| Formula | Symmetry | Case | Theory | Remark | Result | experimental value |
|---|---|---|---|---|---|---|
| Si4C3Ge | Pmm2 | -1% biaxial strain in the (001) plane | MS-B86bl | - | density of states within about 0.2 eV of the Fermi level 0.100 states/eV per atom; mean in-plane stress, positive in tension -3.232 GPa | - |
| Na2ScPS4 | P2/m | - | r2SCAN+D3(BJ)-ATM | - | lowest optical phonon at the zone centre (negative if imaginary) -217.6 cm⁻¹; mean electronic relative permittivity 8.259; long-wavelength refractive index (mean over directions) 2.874 | - |
| ordered In0.2Al0.8P0.8As0.2 | R3m | +1% uniaxial strain along [1-100] | r2SCAN meta-GGA | - | lattice constant a 3.986 Å; lattice constant c 48.49 Å; density 3.168 g/cm³; mean distance to the nearest neighbour 2.396 Å; shortest distance from In to its first shell of neighbours 2.493 Å; longest distance from In to its first shell of neighbours 2.555 Å | - |
| Mo2WMn6Pt3 | C2/m | - | r2SCAN meta-GGA | doubtful | net magnetic moment 0.99 μB per atom | - |
| L21 TiAu2In | - | - | DFT (PBEsol) | - | lattice constant a 6.560 Å; density 13.09 g/cm³; mean distance to the nearest neighbour 2.841 Å | a = 6.527 Å (Cu2AlMn type, powder, major phase of a two-phase alloy, X-ray diffraction) |
| IrCu2Al3 | Cmmm | - | PET-OMat-S (machine-learned potential) | - | bulk modulus 148 GPa | - |
| YScZn4 | C2/m | - | r2SCAN meta-GGA | - | lowest optical phonon at the zone centre (negative if imaginary) 59.03 cm⁻¹ | - |
| Ag2ScAlO4 | P-3m1 | 1 + 1 superlattice | r2SCAN meta-GGA | - | density 5.881 g/cm³; mean distance to the nearest neighbour 2.040 Å; lattice constant a 3.041 Å; lattice constant c 12.40 Å; mean distance from Al to its 6 nearest neighbours 1.979 Å; mean distance from Sc to its 6 nearest neighbours 2.073 Å | - |